Calculated properties

Compound & Symmetry & Case & Theory & Remark & Highest phonon wavenumber at q = 0 (without LO–TO splitting) [cm-1] \\
\hline
L10 TaIr & - & - & DFT (r2SCAN) & without LO-TO splitting & 177 \\
ZnHgS$_{2}$ & Pmn2$_{1}$ & +1.5% biaxial strain in the (001) plane & Stillinger-Weber (force field) & without LO-TO splitting & 531 \\